Simulation summary

## Mo3Te2Se7Br10 (P-1)
r2SCAN+rVV10 results
band centre from the valence band top (filled shells, Se 4p): -3.28 eV
electrons per atom (filled shells, Br 4p): 5.3
band centre from the valence band top (filled shells, Br 4p): -2.31 eV

## RbPu2Cl7 (Cmmm)
r2SCAN+U results
band centre from the valence band top (filled shells, Cl 3p): -2.62 eV

## Ag3NbBr2Cl6 (C2/m)
r2SCAN+rVV10 results
band centre from the valence band top (filled shells, Cl 3p): -3.48 eV

## RbLaIn2Cl6 (R3)
r2SCAN+rVV10 results
band centre from the valence band top (filled shells, In 5s): -1.87 eV
electrons per atom (filled shells, In 5p): 0.8
electrons per atom (filled shells, Cl 3p): 5.5
band centre from the valence band top (filled shells, Cl 3p): -2.44 eV

## Cs4Pb3Cl10 (I4/mmm)
r2SCAN+rVV10 results
band centre from the valence band top (filled shells, Cl 3p): -2.75 eV

## CsZnPS4 (P2_1/m)
r2SCAN+rVV10 results
band centre from the valence band top (filled shells, S 3p): -2.49 eV

## NaLi2GdBi2 (P-3m1)
r²SCAN results
band centre from the valence band top (filled shells, Bi 6p): -2.30 eV

## NaCuHfSe2S (Cmcm)
r²SCAN results
band centre from the valence band top (filled shells, S 3p): -3.93 eV

## TlAgCa2Cl6 (R3)
r2SCAN+rVV10 results
band centre from the valence band top (filled shells, Cl 3p): -2.15 eV

## Tl2AgICl4 (P2/m)
r2SCAN+rVV10 results
band centre from the valence band top (filled shells, I 5p): -1.99 eV
electrons per atom (filled shells, Cl 3p): 5.4
band centre from the valence band top (filled shells, Cl 3p): -2.32 eV

## In2Cr2TiS6 (C2/m)
r²SCAN results
band centre from the valence band top (filled shells, Ti 3d): -3.69 eV
electrons per atom (filled shells, S 3p): 4.7
band centre from the valence band top (filled shells, S 3p): -3.68 eV

## K3CuP2S7 (P2_1/c)
r2SCAN+rVV10 results
band centre from the valence band top (filled shells, S 3p): -2.65 eV

## RbLuMnS3 (Cmcm)
r2SCAN+rVV10 results
band centre from the valence band top (filled shells, Mn 3d): -2.40 eV
electrons per atom (filled shells, S 3p): 4.9
band centre from the valence band top (filled shells, S 3p): -2.43 eV

## tetragonal rubidium hexabromotellurate
r2SCAN+rVV10 results
band centre from the valence band top (filled shells, Br 4p): -1.74 eV

## CuZn2AlTe4 (I-42m)
r2SCAN+rVV10 results
band centre from the valence band top (filled shells, Te 5s): -11.60 eV
electrons per atom (filled shells, Te 5p): 4.8
band centre from the valence band top (filled shells, Te 5p): -3.00 eV

## Cs3(B12H12)Br (R-3m)
r²SCAN results
band centre from the valence band top (filled shells, Br 4p): -0.22 eV

## TlBiPo2 (R-3m)
r2SCAN+rVV10 results
band centre from the valence band top (filled shells, Bi 6p): -3.21 eV
electrons per atom (filled shells, Po 6p): 4.2
band centre from the valence band top (filled shells, Po 6p): -2.20 eV

## Fr2MnTe2S6 (P-3c1)
r2SCAN+rVV10 results
band centre from the valence band top (filled shells, S 3p): -2.64 eV

## Rb2SnIBr5 (I4mm)
r2SCAN+rVV10 results
band centre from the valence band top (filled shells, I 5p): -1.11 eV
electrons per atom (filled shells, Br 4p): 5.4
band centre from the valence band top (filled shells, Br 4p): -1.67 eV

## RbFeZrSe3 (P2_1/m)
r2SCAN+rVV10 results
band centre from the valence band top (filled shells, Se 4p): -3.31 eV

## CsPbCrCl6 (P312)
r2SCAN+U+rVV10 results
band centre from the valence band top (filled shells, Cr 3d): -2.29 eV
electrons per atom (filled shells, Cl 3p): 5.5
band centre from the valence band top (filled shells, Cl 3p): -1.92 eV

## KAgPuTe3 (Cmcm)
r2SCAN+rVV10 results
band centre from the valence band top (filled shells, Pu 5f): -1.35 eV
electrons per atom (filled shells, Te 5s): 1.7
band centre from the valence band top (filled shells, Te 5s): -10.42 eV
electrons per atom (filled shells, Te 5p): 4.5
band centre from the valence band top (filled shells, Te 5p): -1.83 eV

## Tl3Y2PuTe6 (C2/m)
r2SCAN+rVV10 results
band centre from the valence band top (filled shells, Pu 5f): -0.99 eV
electrons per atom (filled shells, Te 5s): 1.7
band centre from the valence band top (filled shells, Te 5s): -10.89 eV
electrons per atom (filled shells, Te 5p): 4.5
band centre from the valence band top (filled shells, Te 5p): -2.38 eV

## CsTlCu2Se2 (Cmcm)
r2SCAN+rVV10 results
band centre from the valence band top (filled shells, Cu 3d): -2.14 eV
electrons per atom (filled shells, Se 4p): 4.8
band centre from the valence band top (filled shells, Se 4p): -2.21 eV

## TaWTeSe3 (Pm)
r2SCAN+rVV10 results
band centre from the valence band top (filled shells, Te 5p): -2.81 eV
electrons per atom (filled shells, Se 4p): 4.3
band centre from the valence band top (filled shells, Se 4p): -3.24 eV

## Hg3HfS2Cl6 (P21/c)
r2SCAN+rVV10 results
band centre from the valence band top (filled shells, Cl 3p): -1.70 eV

## RbLiAcCl5 (C2/c)
r2SCAN+rVV10 results
band centre from the valence band top (filled shells, Cl 3p): -0.75 eV

## RbLiPuTe3 (Cmcm)
r2SCAN+rVV10 results
band centre from the valence band top (filled shells, Te 5s): -9.88 eV
electrons per atom (filled shells, Te 5p): 4.6
band centre from the valence band top (filled shells, Te 5p): -1.44 eV

## GaTeSe2 (P1)
r2SCAN+rVV10 results
band centre from the valence band top (filled shells, Te 5p): -3.33 eV
electrons per atom (filled shells, Se 4p): 4.4
band centre from the valence band top (filled shells, Se 4p): -3.09 eV

## K2AgPS4 (P-1)
r2SCAN+rVV10 results
band centre from the valence band top (filled shells, S 3p): -2.38 eV

## Cs2HgTiS4 (Fddd)
r2SCAN+rVV10 results
band centre from the valence band top (filled shells, S 3p): -1.46 eV

## KBiGeTe3 (P3m1)
r2SCAN+rVV10 results
band centre from the valence band top (filled shells, Ge 4s): -6.80 eV
electrons per atom (filled shells, Ge 4p): 2.1
electrons per atom (filled shells, Te 5s): 1.8
band centre from the valence band top (filled shells, Te 5s): -10.51 eV
electrons per atom (filled shells, Te 5p): 4.5
band centre from the valence band top (filled shells, Te 5p): -1.91 eV